First-principles data

Compound, Symmetry, Case, Functional, Result
Cu₂Ru, "Immm, No. 71", -, LDA, mean density of states in a window of roughly ±0.2 eV centred on E_F 1.028 states/eV per atom; mean Fermi speed 3.661 10⁵ m/s; Drude plasma energy ħω_p averaged over directions 6.346 eV; ρ × λ (directional average) 5.805 10⁻¹⁶ Ω m²
Pt₃AgCa₂, "R3̄m, No. 166", -, PBEsol, mean density of states in a window of roughly ±0.2 eV centred on E_F 0.553 states/eV per atom; G_VRH 55.78 GPa; E_Hill 146.1 GPa; C11 225.9 GPa; C12 91.97 GPa; C13 78.03 GPa
ZrYAs₂, "R3̄m, No. 166", keeping the YZrP₂ lattice, TM, mean density of states in a window of roughly ±0.2 eV centred on E_F 0.383 states/eV per atom; mean Fermi speed 6.327 10⁵ m/s
RuYLa₂Ba, "P4/mmm, No. 123", -, PBEsol, mean density of states in a window of roughly ±0.2 eV centred on E_F 1.276 states/eV per atom; G_VRH 18.46 GPa; E_Hill 48.16 GPa; C11 72.11 GPa; C12 27.06 GPa; C13 25.28 GPa